DFT results

Compound & Symmetry & Method & Mean distance from the Al site to its 12 nearest neighbours [Å] \\
\hline
monoclinic AlIn$_{2}$ & #12 & DFT (PBEsol) & 3.152 \\